Calculated properties

Task: estimate the GGA-PBEsol result for the Sr(Ba) defect in BaCuSi2P3 (P2_1/m) (substitution level 1/6).
Answer: substitution energy E_sub 0.4 eV

Task: estimate the GGA-PBEsol result for Ca2Bi2Te3SeBr2 (Cm).
Answer: formation energy -1.1 eV/atom

Task: estimate the v2-sregTM result for the (100) surface of CaMnFeSi2 (I-4m2) (7.7 Å film).
Answer: magnetic moment per atom 0.9 μB per atom

Task: estimate the HISS result for the (11-20) surface of La4Zn3Ga (R-3m) (13.1 Å thick layer).
Answer: calculated bandgap energy 0.0 eV

Task: estimate the sX-LDA result for the (11-20) surface of RbAlSbH (R3m) (17.5 Å thick layer).
Answer: calculated minimum direct band gap 1.674 eV

Q: What does r²SCAN give for Fe5Co6Ga (Immm)?
A: The lattice parameter a is 4.016 angstrom, the b lattice parameter is 5.686 angstrom and the lattice parameter c is 12.07 angstrom.

Task: estimate the r2SCAN+SOC result for the Cu(i)[0] defect in SrCu2Al3 (Cmcm) (periodic cell with 24 atoms).
Answer: density of states N(E) averaged over approximately E_F ± 0.4 eV 0.213 states/eV per atom

Q: What does GGA-PBEsol give for Gd2Pd6In (P-3m1)?
A: The cell volume per atom is 19 A^3/atom.

Task: estimate the r2SCAN+rVV10 result for the V(Al)[0] defect (site 1 of 2) in Ga2AlAs3 (R3) (48-site supercell, all Δμ = 0 relative to the elemental phases) (remark: doubtful: it includes the strain energy of another functional's geometry).
Answer: E_form 4.3 eV

Q: What does GGA-PBEsol give for the (110) surface of Ti5Te4 (I4/m) (7.1 Å thick layer)?
A: The surface energy γ is 0.5 J m⁻².

Q: What does DFT-LDA give for AuCuIn2Sn4 (P3m1)?
A: The density of states N(E) averaged over approximately E_F ± 0.4 eV is 0.462 states/eV per atom.

Q: What does MACE-MPA-0 (machine-learned potential) give for Zr2V2CuAg3Ga8 (Fmm2)?
A: The incompressibility is 97 GPa.